Computed values

1. a free-standing (001) film of 6 cation layers cut from polar orthorhombic (Pca21) ZrO2, polar axis c, 1×2 cell, with 1 × (OH⁻ added on the positive face and H⁺ added on the negative face) per 53 Å² cell: r2SCAN+rVV10 (remark: not checked against measurements) mean metal–OH distance for OH bonded to 2 metal atoms at the positive polar face 2.18 Å, average Bader charge of OH coordinated to 2 cations on the positively polarized surface -0.66 e
2. substrate-free HfO₂ film with a thickness of 5 cation layers, cut parallel to the (111) plane of the polar Pca21 crystal, P_s along c, 1 × (F⁻ on the + face, H⁺ on the − face) adsorbed per cell of area 45 Å²: r2SCAN+rVV10 (remark: not checked against measurements) mean bond distance to the cations for 2-coordinate OH on the negatively polarised face 2.19 Å, average Bader charge q_B of OH bridging 2 cations on the negatively polarised face -0.70 e
3. free-standing Hf₀.₅Zr₀.₅O₂ slab (parent phase: monoclinic P21/c, orientation: (1̄11), cation layers: 5), Hf and Zr on alternating planes, each surface covered with 6 H₂O per 44 Å² cell: r2SCAN+rVV10 (remark: not checked against measurements; some molecules are loosely bound and turn easily; sensitive to the arrangement of H) mean bond distance of OH bridging 2 cations on the side with the lower vacuum level 2.20 Å, average net Bader charge of OH with 2 cation neighbors at the lower-vacuum-level surface -0.70 e, mean Bader charge of H2O bound to no cations (at the face with the lower vacuum level) -0.01 e, average bond length of H₂O bonded to 1 cation on the surface with the lower vacuum level 2.26 Å, average Bader charge q(H₂O) at sites with 1 nearest-neighbour cation on the face of lower vacuum level 0.01 e